| Compound | Space group | System | Method | Remark | Result |
|---|---|---|---|---|---|
| cubic Mo2RuNb | #225 | - | DFT-PBEsol | doubtful | Fermi velocity averaged over the Fermi surface 3.214 10⁵ m/s |
| trigonal PtPdPI | #156 | - | LAK | doubtful | Fermi velocity averaged over the Fermi surface 3.045 10⁵ m/s |
| trigonal GaAgO2 | #156 | - | DFT (LDA) | - | Fermi velocity averaged over the Fermi surface 1.351 10⁵ m/s |
| tetragonal WTiN2 | #123 | - | DFT-PBEsol | doubtful | Fermi velocity averaged over the Fermi surface 6.487 10⁵ m/s |
| trigonal NbTaAsP | #156 | [11-20], [0001] shear strain component = +3.6% | SCAN | doubtful | Fermi velocity averaged over the Fermi surface 3.108 10⁵ m/s |
| hcp Co | - | biaxial ε_∥ = -1%, (0001) plane | DFT-PBEsol | doubtful | Fermi velocity averaged over the Fermi surface 3.484 10⁵ m/s; strain energy 3.613 meV/atom |
| cubic AlSc | #227 | - | rev-vdW-DF2 | - | Fermi velocity averaged over the Fermi surface 2.870 10⁵ m/s |
| AlGa | P4/mmm | at 4 GPa | rVV10 | - | Fermi velocity averaged over the Fermi surface 14.76 10⁵ m/s |
| orthorhombic AlW | #65 | - | DFT-r2SCAN | doubtful | Fermi velocity averaged over the Fermi surface 7.365 10⁵ m/s |
| tetragonal CuPtNb2 | #123 | - | DFT-PBE | doubtful | Fermi velocity averaged over the Fermi surface 3.087 10⁵ m/s |
| trigonal CrTiN | #156 | - | DFT-r2SCAN | - | Fermi velocity averaged over the Fermi surface 3.663 10⁵ m/s |
| L12 SnPd3 | - | in the unit cell of Pd3Ga | LAK | - | Fermi velocity averaged over the Fermi surface 3.815 10⁵ m/s |